DFT results

BSiAsN4 (R3); PBEsol; formation enthalpy -0.5 eV/atom
Mg$_4$Pt$_2$SrY (No. 38); HSE06; formation enthalpy -0.7 eV/atom